reaction Rh(acac)3* → Rh(CH3C(O)CHC(CH2)O)(acac)2* + H* on Rh(111) precovered with 5.7 CO per nm², 1.57 nm² cell, acac: acetylacetonate
functional: harmonic transition-state theory on optB88-vdW//rev-vdW-DF2
remark: the same calculation in rev-vdW-DF2 missed its lab check on clean surfaces' barriers; may be too fast, as any rise to the separated fragments isn't counted
log10(k$_f$/s⁻¹) at 200 °C: 9.2
log10(k$_f$/s⁻¹) at 300 °C: 9.8
log10(k$_f$/s⁻¹) at 400 °C: 10.3

decomposition of an adsorbed C6 chain to adsorbed CCCC and adsorbed C2 on aluminum-terminated Al$_3$Ta(110), chain-C6: a chain of bare carbon atoms
functional: harmonic transition-state theory on optB88-vdW//rev-vdW-DF2
remark: the same calculation in rev-vdW-DF2 missed its lab check on barriers
log10(k$_f$/s⁻¹) at 200 °C: 2.5
log10(k$_f$/s⁻¹) at 300 °C: 4.2
log10(k$_f$/s⁻¹) at 400 °C: 5.4
log10 of the reverse rate constant in s⁻¹ at 300 °C, per site at unit coverages: 7.1

surface reaction Ti(HBr)(NH$_2$)_ads → Ti(NH$_2$)_ads + HBr_ads at the N/Ti-terminated (100) surface of TiN
functional: harmonic transition-state theory on r2SCAN+rVV10//rev-vdW-DF2
remark: the same calculation in rev-vdW-DF2 missed its lab check on barriers; freeing the products takes more than this barrier; a reactant or product has no intact minimum
log10(k$_f$/s⁻¹) at 200 °C: 6.2
log10(k$_f$/s⁻¹) at 300 °C: 7.3
log10(k$_f$/s⁻¹) at 400 °C: 8.1

SiHOCH(CH$_3$)$_2$(ads) → CH$_3$CH(CH$_3$)O(ads) + SiH(ads) on C49-TiSi$_2$(021) (Si termination, a < c < b)
functional: harmonic transition-state theory on optB88-vdW//rev-vdW-DF2
remark: the same calculation in rev-vdW-DF2 missed its lab check on barriers; the surface itself rearranges
log10(k$_f$/s⁻¹) at 200 °C: 10.9
log10(k$_f$/s⁻¹) at 300 °C: 11.4
log10(k$_f$/s⁻¹) at 400 °C: 11.7

the reaction cyclo[C(CH)CCCCHCH]* + O* → cyclo[C(C)CCCCHCH]* + OH* on Ru(10-15)
functional: harmonic transition-state theory on RPBE//rev-vdW-DF2
lg(k$_f$/s⁻¹) at 200 °C, site-normalised, unit coverages: -4.6
lg(k$_f$/s⁻¹) at 300 °C, site-normalised, unit coverages: -1.5
lg(k$_f$/s⁻¹) at 400 °C, site-normalised, unit coverages: 0.7
log10 of the reverse rate constant in s⁻¹ at 300 °C, per site at unit coverages: 1.9

the reaction CH3C(CH)CH2* → CH3C(CH)CH* + H* on Al/Ir-terminated IrAl(110)
functional: harmonic transition-state theory on RPBE//rev-vdW-DF2
log10(k$_f$/s⁻¹) at 200 °C: 10.0
log10(k$_f$/s⁻¹) at 300 °C: 10.7
log10(k$_f$/s⁻¹) at 400 °C: 11.2
log10 of the reverse rate constant in s⁻¹ at 300 °C, per site at unit coverages: 5.4

the reaction Al(C2H5)(EtCp)* → Al(C2H5)* + (EtCp)* on Al/Co-terminated CoAl(110)
functional: harmonic transition-state theory on optB88-vdW//rev-vdW-DF2
remark: the same calculation in rev-vdW-DF2 missed its lab check on barriers; the program warned about an electronic state; the saddle has no imaginary mode on a rigid slab
log10(k$_f$/s⁻¹) at 200 °C: 7.7
log10(k$_f$/s⁻¹) at 300 °C: 8.7
log10(k$_f$/s⁻¹) at 400 °C: 9.4

Al(CH$_3$)I* → Al(CH$_3$)* + I* on Mo(111)
functional: harmonic transition-state theory on r2SCAN+rVV10//rev-vdW-DF2
remark: the same calculation in rev-vdW-DF2 missed its lab check on barriers; no saddle, as the path falls straight to the products
log10(k$_f$/s⁻¹) at 200 °C: 13.0
log10(k$_f$/s⁻¹) at 300 °C: 13.1
log10(k$_f$/s⁻¹) at 400 °C: 13.1
log10 of the reverse rate constant in s⁻¹ at 300 °C, per site at unit coverages: 6.9

CH$_2$N_ad → HCN_ad + H_ad on Al-terminated γ-TiAl (110)
functional: harmonic transition-state theory on rev-vdW-DF2
remark: this method missed its lab check on barriers
log10(k$_f$/s⁻¹) at 200 °C: 7.8
log10(k$_f$/s⁻¹) at 300 °C: 8.7
log10(k$_f$/s⁻¹) at 400 °C: 9.3
log10 of the reverse rate constant in s⁻¹ at 300 °C, per site at unit coverages: 6.1

elementary step H$_2$* + Br* → HBr* + H* on tetragonal MoSi$_2$(112) with Si termination
functional: harmonic transition-state theory on RPBE//rev-vdW-DF2
lg(k$_f$/s⁻¹) at 200 °C, site-normalised, unit coverages: -1.9
lg(k$_f$/s⁻¹) at 300 °C, site-normalised, unit coverages: 0.0
lg(k$_f$/s⁻¹) at 400 °C, site-normalised, unit coverages: 1.4
log10 of the reverse rate constant in s⁻¹ at 300 °C, per site at unit coverages: 9.8

H-loss step CH$_2$NH* → CHNH* + H* on the ScSi(010) slab (Sc/Si-terminated, bulk cell edges c < a < b)
functional: harmonic transition-state theory on optB88-vdW//rev-vdW-DF2
remark: the same calculation in rev-vdW-DF2 missed its lab check on barriers
log10(k$_f$/s⁻¹) at 200 °C: 6.6
log10(k$_f$/s⁻¹) at 300 °C: 7.8
log10(k$_f$/s⁻¹) at 400 °C: 8.6
log10 of the reverse rate constant in s⁻¹ at 300 °C, per site at unit coverages: 6.8
log10 of the reactive sticking coefficient at 300 °C: 0.0

SiH$_4$_ads + F_ads → SiH$_3$_ads + HF_ads over PtSi(011) with Si termination (cell axes b < a < c)
functional: harmonic transition-state theory on rev-vdW-DF2
remark: this method missed its lab check on barriers
lg(k$_f$/s⁻¹) at 200 °C, site-normalised, unit coverages: -6.9
lg(k$_f$/s⁻¹) at 300 °C, site-normalised, unit coverages: -3.6
lg(k$_f$/s⁻¹) at 400 °C, site-normalised, unit coverages: -1.3
log10 of the reverse rate constant in s⁻¹ at 300 °C, per site at unit coverages: 4.2

bond cleavage in CH$_2$* yielding CH* + H* on ε-TaN(10$\bar{1}$1) terminated by N atoms
functional: harmonic transition-state theory on rev-vdW-DF2
remark: this method missed its lab check on barriers
log10(k$_f$/s⁻¹) at 200 °C: 9.6
log10(k$_f$/s⁻¹) at 300 °C: 10.2
log10(k$_f$/s⁻¹) at 400 °C: 10.6
log10 of the reverse rate constant in s⁻¹ at 300 °C, per site at unit coverages: 3.5

reaction Ni(iPr-amd)2* → Ni(CH3CH(CH2)NC(CH3)NCH(CH3)CH3)(iPr-amd)* + H* on Al/Ni-terminated NiAl(110) precovered with 7.3 CH3 per nm², 1.64 nm² cell, iPr-amd: N,N'-diisopropylacetamidinate
functional: harmonic transition-state theory on RPBE//rev-vdW-DF2
remark: may be too fast, as any rise to the separated fragments isn't counted; the reactant is unbound in this method, so this means little
log10(k$_f$/s⁻¹) at 200 °C: -12.6
log10(k$_f$/s⁻¹) at 300 °C: -8.2
log10(k$_f$/s⁻¹) at 400 °C: -5.2

CCHCHC(C)O* → CCHCHCC* + O* on Ir(211)
functional: harmonic transition-state theory on RPBE//rev-vdW-DF2
remark: the barrier may be far too high, as the path may not begin at the reactant's lowest pose
log10(k$_f$/s⁻¹) at 200 °C: -1.1
log10(k$_f$/s⁻¹) at 300 °C: 1.4
log10(k$_f$/s⁻¹) at 400 °C: 3.2
log10 of the reverse rate constant in s⁻¹ at 300 °C, per site at unit coverages: -2.7

surface reaction HCN_ads → CH_ads + N_ads on NiSi(111), Ni/Si termination
functional: harmonic transition-state theory on optB88-vdW//rev-vdW-DF2
remark: the same calculation in rev-vdW-DF2 missed its lab check on barriers
log10(k$_f$/s⁻¹) at 200 °C: -1.1
log10(k$_f$/s⁻¹) at 300 °C: 1.4
log10(k$_f$/s⁻¹) at 400 °C: 3.2
log10 of the reverse rate constant in s⁻¹ at 300 °C, per site at unit coverages: 0.5
log10 of the reactive sticking coefficient at 300 °C: 0.0